Q: What does PBEsol ΔSCF on r²SCAN+rVV10 geometries give for a Ti atom (in C4H11O3Ti; bonded to 3 O, and to 2 O of the surface) of the adsorbed product of the step O-Ti(OEt)3* + H2O → O-Ti(OH)(OEt)2* + EtOH (earlier: Ti(OEt)4 monomer binds at O-H and loses OEt as EtOH) on hydroxylated anatase TiO2(001), with 4.7 terminal OH per nm² (coverage 0.78 per nm²) (remark: its lab check passed, but had no case like this; the real surface's full reconstruction is left out; its calibration, in a metal, may not carry over; the product may have lower forms; less sure for a transition metal in a compound)?
A: The BE(Ti 2p3/2) relative to E_vac of the surface prior to adsorption (single-line experimental calibration) is 462.44 eV.